Simulation summary

Crystal; Space group; Method; Result
Mn3PSe8; R-3m; r²SCAN+rVV10; "single-axis rms displacement u_rms (Mn, 298 K) 0.096 angstrom; single-axis rms displacement u_rms (P, 298 K) 0.099 angstrom; single-axis rms displacement u_rms (Se, 298 K) 0.101 angstrom"
PrCr2Si2C; P4/mmm; r²SCAN; "single-axis rms displacement u_rms (Pr, 298 K) 0.063 angstrom; single-axis rms displacement u_rms (Cr, 298 K) 0.062 angstrom; single-axis rms displacement u_rms (Si, 298 K) 0.067 angstrom; single-axis rms displacement u_rms (C, 298 K) 0.067 angstrom"
monoclinic Ba2CuAsO; P21/m, monoclinic; r²SCAN+rVV10; "single-axis rms displacement u_rms (Ba, 298 K) 0.098 angstrom; single-axis rms displacement u_rms (Cu, 298 K) 0.101 angstrom; single-axis rms displacement u_rms (As, 298 K) 0.095 angstrom; single-axis rms displacement u_rms (O, 298 K) 0.113 angstrom"
monoclinic FrClF4; C2/c, monoclinic; r²SCAN; "single-axis rms displacement u_rms (Fr, 298 K) 0.200 angstrom; single-axis rms displacement u_rms (Cl, 298 K) 0.194 angstrom; single-axis rms displacement u_rms (F, 298 K) 0.245 angstrom"
monoclinic BaSrRhO3; C2/m, monoclinic; r²SCAN; "single-axis rms displacement u_rms (Ba, 298 K) 0.081 angstrom; single-axis rms displacement u_rms (Sr, 298 K) 0.079 angstrom; single-axis rms displacement u_rms (Rh, 298 K) 0.066 angstrom; single-axis rms displacement u_rms (O, 298 K) 0.090 angstrom"
Fe2SeS; P4mm; r²SCAN+rVV10; "single-axis rms displacement u_rms (Fe, 298 K) 0.111 angstrom; single-axis rms displacement u_rms (Se, 298 K) 0.111 angstrom; single-axis rms displacement u_rms (S, 298 K) 0.111 angstrom"
inverse perovskite Nd3InN; -; r²SCAN; "single-axis rms displacement u_rms (Nd, 298 K) 0.088 angstrom; single-axis rms displacement u_rms (In, 298 K) 0.093 angstrom; single-axis rms displacement u_rms (N, 298 K) 0.079 angstrom"
cubic BiRhSe; P213, cubic; r²SCAN; "single-axis rms displacement u_rms (Bi, 298 K) 0.069 angstrom; single-axis rms displacement u_rms (Rh, 298 K) 0.065 angstrom; single-axis rms displacement u_rms (Se, 298 K) 0.070 angstrom"
CaPtIrO6; P-31c; r²SCAN; "single-axis rms displacement u_rms (Ca, 298 K) 0.084 angstrom; single-axis rms displacement u_rms (Pt, 298 K) 0.064 angstrom; single-axis rms displacement u_rms (Ir, 298 K) 0.065 angstrom; single-axis rms displacement u_rms (O, 298 K) 0.087 angstrom"
tetragonal Sr3Fe2O4Cl2; I4/mmm, tetragonal; r²SCAN+U; "single-axis rms displacement u_rms (Sr, 298 K) 0.085 angstrom; single-axis rms displacement u_rms (Fe, 298 K) 0.074 angstrom; single-axis rms displacement u_rms (O, 298 K) 0.092 angstrom; single-axis rms displacement u_rms (Cl, 298 K) 0.108 angstrom"
rhombohedral CoSnO3; R3c, rhombohedral; r²SCAN+U; "single-axis rms displacement u_rms (Co, 298 K) 0.069 angstrom; single-axis rms displacement u_rms (Sn, 298 K) 0.055 angstrom; single-axis rms displacement u_rms (O, 298 K) 0.073 angstrom"
sillenite-type Bi12SiO20; -; r²SCAN; "single-axis rms displacement u_rms (Bi, 298 K) 0.103 angstrom; single-axis rms displacement u_rms (Si, 298 K) 0.084 angstrom; single-axis rms displacement u_rms (O, 298 K) 0.112 angstrom"